Calculated properties

r2SCAN+rVV10 predicts that a surface Ir atom (bonded to 9 Ir, and to I of the adsorbate; 0.1 Å above the adsorbate-free surface's top heavy atom; one of 2 alike) beside intact adsorbed SiH2I2 on adsorbate-free Ir(111) (0.98 nm⁻² coverage) (remark: at best metastable, as a reacted form is lower) has a minimum bond distance r_min(Ir–Ir) of 2.69 Å, a max. Ir-Ir bond distance of 2.75 Å and a bond length between surface Ir and adsorbate I of 2.72 Å.